First-principles data

| Crystal | Symmetry | Functional | Pd–Al nearest-neighbor distance [Å] | Mg–Pd nearest-neighbor distance [Å] |
|---|---|---|---|---|
| Mg$_{3}$Pd$_{4}$Al$_{2}$ | P$\bar{3}$m1 | r²SCAN | 2.64 | 2.66 |